First-principles data

When Ba2NiCuIn6 (R-3m) is calculated with r²SCAN, the E_form is -0.3 eV/atom.
When FrAtBr2 (R-3m) is calculated with r2SCAN+rVV10, the splitting of the top two valence bands is 0.26 eV.
When MnPtIrO6 (P-31c) is calculated with r2SCAN+U, the number of electrons in occupied 2p states per O atom is 4.9 and the centre of gravity of the occupied O 2p states with respect to the Fermi energy is -4.28 eV.
We ran r²SCAN on RhPtCuIn (F-43m) and found that its NN Pt–Cu separation is 2.69 Å, its NN Rh–Cu separation is 2.69 Å and its NN Rh–In separation is 2.69 Å.